Simulation summary

Within r2SCAN+rVV10, Ta$_{2}$ReMoS$_{8}$ in Cm, #8 (remark: doubtful) is found to have a density of states within about 0.4 eV of the Fermi level of 0.224 states/eV per atom.